| compound | symmetry | method | elastic modulus C44 [GPa] | ν_VRH | v_L (polycrystal) [km/s] | polycrystalline transverse sound velocity [km/s] | θ_D from elastic constants [K] |
|---|---|---|---|---|---|---|---|
| ScKTe4 | P4/nbm | DFT-HSE06 | 10.71 | 0.254 | 3.307 | 1.900 | 197.3 |